Within MACE-MPA-0 (machine-learned potential), Cd2ZnS2Se (space group Cmc21, orthorhombic) is found to have a ΔH_f of -0.69 eV per atom.
Within PBEsol, Ta2CN (space group P3m1) is found to have a ΔH_f of -0.38 eV per atom.
Within HSE06, Ba6CaAu (space group I4/mmm) is found to have a ΔH_f of -0.04 eV per atom.
TaZnGa2 (space group P4/mmm, tetragonal) was studied in optB88-vdW (remark: doubtful: it includes the strain energy of another functional's geometry), where its ΔH_f equals -0.02 eV per atom.
ordered Cs0.75Na0.25Se (space group Immm, orthorhombic) was studied in MS2 (remark: doubtful: it includes the strain energy of another functional's geometry), where its ΔH_f equals -1.01 eV per atom.
La4Rh4AlIn (space group C2/m, monoclinic) was studied in optPBE-vdW, where its ΔH_f equals -0.78 eV per atom.
Within PBEsol, CaAlBr6 (space group Fm-3m, cubic) is found to have a ΔH_f of -1.26 eV per atom.
Within r2SCAN, ZrTaFe7 (space group Cm, monoclinic) (remark: doubtful: it includes the strain energy of another functional's geometry) is found to have a ΔH_f of -0.03 eV per atom.
Ti5Te4 (space group I4/m) was studied in MACE-MPA-0 (machine-learned potential), where its ΔH_f equals -0.71 eV per atom.
NaLaRuH6 (space group F-43m, cubic) was studied in PBEsol, where its ΔH_f equals -0.55 eV per atom.
Within PBEsol, ZrTa3O6 (space group R-3, rhombohedral) is found to have a ΔH_f of -2.73 eV per atom.
WFe2AuN (space group P4/mmm, tetragonal) was studied in PET-OMat-S (machine-learned potential) (remark: not the ground state), where its ΔH_f equals 0.01 eV per atom.
Within PET-OMAD-S (machine-learned potential), Au2Ag6P (space group Immm, orthorhombic) is found to have a ΔH_f of 0.05 eV per atom.
Sr2Pd4ZnGe3 (space group P-4m2, tetragonal) was studied in LAK (remark: doubtful: it includes the strain energy of another functional's geometry), where its ΔH_f equals -0.60 eV per atom.
CoCu2 (space group P21/m) was studied in PBEsol (remark: not the ground state), where its ΔH_f equals 0.22 eV per atom.
Within rev-vdW-DF2, HfMo2O8 (space group P-3m1, trigonal) is found to have a ΔH_f of -2.56 eV per atom.